Computed values

According to r²SCAN, orthorhombic La3Ge3Si (Imm2) has a perceptual lightness L* of 71, a CIELAB red-green coordinate a* of 4, a b* coordinate in CIELAB colour space of -1 and a CIELAB chroma of 4. At the r²SCAN level, monoclinic Sr2AgSn3 (Cm) shows a perceptual lightness L* of 79, a CIELAB red-green coordinate a* of -1, a b* coordinate in CIELAB colour space of -2 and a CIELAB chroma of 2. At the r2SCAN+rVV10 level, SrAuBi2 (Cmcm) shows a perceptual lightness L* of 77, a CIELAB red-green coordinate a* of 0.00, a b* coordinate in CIELAB colour space of 0.00 and a CIELAB chroma of 0.00. At the r²SCAN level, tetragonal Sr3Ta2O2N4 (I4/mmm) shows a perceptual lightness L* of 55, a CIELAB red-green coordinate a* of 2, a b* coordinate in CIELAB colour space of -6 and a CIELAB chroma of 7.